DFT results

missing O atom with H added, near the boundary of amorphous SiO2 on amorphous InGaZnO4 (model 2), a-SiO2 side of interface 2, d = 5.7 Å; r2SCAN meta-GGA (remark: one site in one model; shallow levels aren't counted; the passivant doesn't stay bonded at the defect; its depth differs with its charge); equilibrium charge state for EF = E_VBM of a-InGaZnO4: 3 e; defect charge state with the Fermi level at the conduction band edge of amorphous InGaZnO4: 1 e
gas-phase Hf(O)H2 fragmenting into Hf(O)H and atomic hydrogen; CCSD(T)//ωB97X-D3(BJ) (remark: not checked against measurements); energy required to break the bond at T = 0 K: 3.02 eV
amorphous Al2O3 surface bearing 7.2 OH groups per nm², reaction [C6H6N]* + MoOCl4 → Cl* + [C6H6N]MoOCl3 at a full inhibitor layer of aniline (bound by aniline + OH* → C6H6N* + H2O; 4.5 per nm²), less one molecule per cell,, at a gas pressure of 10 Pa, in a 1.11 nm² simulation cell; transition-state theory on optB88-vdW//r²SCAN+rVV10 (remark: not checked against measurements; from a constrained structure, not a true saddle; one patch of a glass that a learned potential made; the slab has a lower form; with estimated vibrations); log10 of the net rate per site in s⁻¹ at 250 °C, ignoring competing reactions: 3.4; log10 of the net rate per site in s⁻¹ at 400 °C, ignoring competing reactions: 2.6; log10 of the net rate per site in s⁻¹ at 550 °C, ignoring competing reactions: 2.1
cubic zinc-blende GaN with 8.33% of the cations substituted by Ca and 8.33% by Ti, zero external stress, random alloy modelled by one Ga40Ca4Ti4N48 SQS; DFT-LDA (remark: the same calculation in HSE06 missed its lab check); calculated band gap (counting any defect levels): 1.67 eV
hafnium zirconate (HfZrO4) (space group Cmmm, #65), substitutional Ga on the Zr site, at the chemical-potential limit giving the lowest formation energy, Δμ(Ga) = -3.57 eV, Δμ(Zr) = -9.04 eV (elemental references); r²SCAN with HSE06 band edges + a polaron self-interaction correction (remark: the host itself is unstable; the chemical potentials are unsure; not checked against measurements); E_form at the VBM (q = 0): 2.17 eV
polar orthorhombic (Pca21) ZrO2 with Gd on 6.25% of the cation sites and Ta on 6.25% of the cation sites, stress-free, one quasi-random Zr28Gd2Ta2O64 cell, uniform polarization reversal through the tetragonal structure; r²SCAN+rVV10; mean displacement of the anion sublattice relative to the cation sublattice: 0.571 Å; effective anion charge averaged over the switching path: -1.97 e
bare Pnma-NiSi(010) (shortest cell edge along b), surface Ni atom (bonded to 4 Si, and to N of the adsorbate; 0.2 Å above the adsorbate-free surface's top heavy atom) beside intact adsorbed NF3, adsorbed at an areal density of 0.89/nm²; r²SCAN+rVV10 (remark: the thin slab distorts; the surface is metastable, as it has a lower form; at best metastable, as a reacted form is lower); minimum Ni–Si bond length: 2.25 Å; maximum Ni–Si bond length: 2.36 Å; distance from surface Ni to the bonded N atom of the adsorbate: 2.04 Å
reaction Ru(cymene)(chd)(g) + 32 N2O(g) → Ru(s) + 16 CO2(g) + 11 H2(g) + 32 N2(g), chd: 1,3-cyclohexadiene, cymene: p-cymene; ωB97M(2) with measured sublimation enthalpies (remark: the same calculation in ωB97M-V missed its lab check); reaction enthalpy ΔH at T = 298 K: -93.21 eV
gas-phase reaction WCl5(OMe) → WCl5 + OMe; a collision-limit estimate on CCSD(T)//PBE0-D3(BJ) (remark: not checked against measurements; spin-orbit coupling is treated only roughly); upper limit of log10 k∞ (k∞ in s⁻¹) at 200 °C: -11.6; upper limit of log10 k∞ (k∞ in s⁻¹) at 300 °C: -6.4; upper limit of log10 k∞ (k∞ in s⁻¹) at 400 °C: -2.7
SiMe3(NMe2) adsorbed on Si(100)-(2×1), with one F on each dimer atom, 0.85 intact molecules per nm²; r²SCAN+rVV10 (remark: not checked against measurements); ΔE_ads (negative means binding): -0.62 eV
one Mo adatom on the W(110) surface biaxially compressed by 1.5%; DFT (PBEsol) (remark: not checked against measurements); surface migration energy by the hopping mechanism, easiest direction: 0.799 eV
HF on amorphous HfO2 bearing 6.7 nm⁻² F, 0.84 intact molecules per nm²; r²SCAN+rVV10 (remark: one small patch, and a learned potential made the glass; the surface is metastable, as it has a lower form; at best metastable, as a reacted form is lower in r2SCAN+rVV10; a bond of the surface opens); minimum F-Hf distance between adsorbate F and surface Hf: 2.19 Å; shortest hydrogen-to-acceptor distance, F-H···F, with the H from the adsorbate: 1.29 Å; largest F-H bond length change, adsorbed minus free molecule: 0.107 Å
Sc(CH3)Cp2 adsorbed on Al/Sc-terminated Al3Sc(111); r²SCAN+rVV10//rev-vdW-DF2 (remark: the same calculation in rev-vdW-DF2 missed its lab check; some starts fell apart, so it may be short-lived); ΔEf (vs. Sc(s), CH4(g), H2(g)): 9.76 eV
B substituting for one Ni atom 1.7 Å beneath the (100) surface of ferromagnetic Ni; rev-vdW-DF2 (remark: this method missed its lab check on pure metals); energy to replace one nickel atom with boron, referred to gaseous BH3 less 3/2 H2 and to ferromagnetic solid nickel: -0.77 eV; energy of the impurity at this site relative to the same kind of site 5.2 Å deep (negative means more stable here): -0.33 eV
the reaction PtCl* → Pt* + Cl* on Si-terminated PtSi(011) (axes b < a < c); rev-vdW-DF2 (remark: an earlier saddle may be higher); transition-state Pt–Cl bond length for the bond being broken: 3.81 Å; TS imaginary mode frequency with a frozen slab (absolute value): 37 cm^-1; transition-state net Bader charge of the adsorbate: -1.39 e; ZPE correction to the forward barrier: 0.00 eV
B20 cobalt monosilicide, substitutional Ir on the Co site; RPBE (remark: not checked against measurements); V_rel: 6.3 Å3; formation energy sensitivity to equibiaxial tensile strain in the (001) plane, ∂E_form/∂ε: -98 meV/%; strain derivative of the defect formation energy under uniaxial tension along [100]: -35 meV/%